{"compound": "hexagonal Ni2Ge(10-12) surface", "space_group": "P63/mmc", "system": "spin-restricted", "method": "r2SCAN", "surface energy [J/m²]": 1.6}
{"compound": "tetragonal Ti2CN(001) surface", "space_group": "I41/amd", "method": "r2SCAN", "surface energy [J/m²]": 1.6}
{"compound": "CsCuS4", "space_group": "P212121", "system": "(001) surface", "method": "r2SCAN", "surface energy [J/m²]": 0.1}
{"compound": "BN", "space_group": "P63mc", "system": "(21-30) surface", "method": "r2SCAN+rVV10", "surface energy [J/m²]": 3.0}
{"compound": "rhombohedral LuMg2SbO6(11-20) surface", "space_group": "R-3", "method": "r2SCAN", "surface energy [J/m²]": 1.6}
{"compound": "TiSi8N12", "space_group": "Pm", "system": "(001) surface", "method": "r2SCAN", "remark": "may be polar", "surface energy [J/m²]": 2.3}
{"compound": "tetragonal TiSb2(101) surface", "space_group": "I4/mcm", "method": "r2SCAN+rVV10", "surface energy [J/m²]": 1.2}
{"compound": "orthorhombic Ti2O(110) surface", "space_group": "Pnnm", "method": "r2SCAN", "surface energy [J/m²]": 2.3}
{"compound": "GeIr4Te7", "space_group": "R3", "system": "(12-32) surface", "method": "r2SCAN", "surface energy [J/m²]": 0.8}
{"compound": "tetragonal Cd2PI(101) surface", "space_group": "I-42d", "method": "r2SCAN", "surface energy [J/m²]": 0.3}
{"compound": "trigonal Mg6Pd5HfBr36(01-12) surface", "space_group": "P321", "method": "r2SCAN", "remark": "perhaps lowered by a distortion", "surface energy [J/m²]": 0.2}
{"compound": "Ra6AgS5", "space_group": "P21/m", "system": "(10-3) surface", "method": "r2SCAN+rVV10", "surface energy [J/m²]": 0.5}
{"compound": "CaAlB3O7", "space_group": "Cmme", "system": "(010) surface", "method": "r2SCAN", "surface energy [J/m²]": 1.3}
{"compound": "monoclinic Cd3ZnNb4O14(10-1) surface", "space_group": "C2", "method": "PBEsol", "remark": "may be polar", "surface energy [J/m²]": 0.9}
{"compound": "orthorhombic CdSiN2(100) surface", "space_group": "Pna21", "method": "r2SCAN", "surface energy [J/m²]": 1.7}
{"compound": "LuHO", "space_group": "F-43m", "system": "(331) surface", "method": "r2SCAN", "surface energy [J/m²]": 1.1}
{"compound": "triclinic HgV2O6(11-1) surface", "space_group": "P-1", "method": "r2SCAN+rVV10", "remark": "perhaps lowered by a distortion", "surface energy [J/m²]": 0.8}
{"compound": "orthorhombic PtSbAs(010) surface", "space_group": "Pca21", "method": "r2SCAN+rVV10", "surface energy [J/m²]": 1.2}
{"compound": "orthorhombic CaTa2O6(201) surface", "method": "r2SCAN", "surface energy [J/m²]": 1.0}
{"compound": "calcium ferrite-type CaAl2O4(111) surface", "method": "r2SCAN", "surface energy [J/m²]": 1.7}
{"compound": "monoclinic KBa24Sb6I29(201) surface", "space_group": "C2/m", "method": "r2SCAN", "surface energy [J/m²]": 0.1}
{"compound": "thoreaulite (SnTa2O6)", "system": "(100) face", "method": "r2SCAN", "surface energy [J/m²]": 0.5}
{"compound": "tetragonal BaLa2In2O7(112) surface", "space_group": "P42/mnm", "method": "r2SCAN", "surface energy [J/m²]": 1.2}
{"compound": "orthorhombic Pr2NiSn6(010) surface", "space_group": "Cmmm", "system": "spin-restricted", "method": "r2SCAN", "surface energy [J/m²]": 0.8}
{"compound": "tetragonal Zr2NbVSi2(111) surface", "space_group": "P-4m2", "method": "r2SCAN", "surface energy [J/m²]": 2.2}
{"compound": "trigonal TiNbMo(01-12) surface", "space_group": "P3m1", "method": "r2SCAN", "surface energy [J/m²]": 2.5}
{"compound": "Mn3Ir", "space_group": "P63/mmc", "system": "(10-10) surface", "method": "r2SCAN", "surface energy [J/m²]": 1.7}
{"compound": "trigonal NaYZn2S4(0001) surface", "space_group": "P-3m1", "method": "r2SCAN+rVV10", "surface energy [J/m²]": 0.7}
{"compound": "monoclinic CsBiO2(110) surface", "space_group": "C2/c", "method": "r2SCAN", "surface energy [J/m²]": 0.2}
{"compound": "SrCo2F6", "space_group": "Cm", "system": "(20-1) surface", "method": "r2SCAN", "remark": "may be polar", "surface energy [J/m²]": 0.6}
{"compound": "orthorhombic GeO2(110) surface", "space_group": "Pbcn", "method": "r2SCAN", "surface energy [J/m²]": 1.3}
{"compound": "trigonal LuAl3Te6(2-1-11) surface", "space_group": "P-31c", "method": "r2SCAN+rVV10", "surface energy [J/m²]": 0.4}